{"compound": "Ag2CdSiTe4", "space_group": "I-42m", "method": "r²SCAN", "ρ_calc [g/cc]": 5.698, "avg. NN distance rNN [Å]": 2.642, "lattice parameter along the a axis [Å]": 6.307, "unit cell dimension c [Å]": 12.70, "mean distance d_avg of the 4 nearest atoms from the Cd site [Å]": 2.880}
{"compound": "monoclinic ordered In0.5Al0.5S0.5Te0.5", "space_group": "Pm", "system": "ε_biax = +1% in the (001) plane, all other strains zero", "method": "GGA-PBEsol", "avg. NN distance rNN [Å]": 2.549, "distance from aluminum to the closest atom in its first coordination shell [Å]": 2.304, "longest Al–X distance (X = first-shell neighbor) [Å]": 2.717}